We ran PBEsol on Al2In2AsSb3 (Cmm2) and found that its computed energy gap is 0.2 eV.
When bulk ZnSiP2 (chalcopyrite, I-42d) is measured, the band gap is 2.1 eV. When the (11-20) surface of ZnSiP2 (P3m1) (5.6 Å film) is calculated with PBE+D3(BJ), the computed energy gap is 0.0 eV.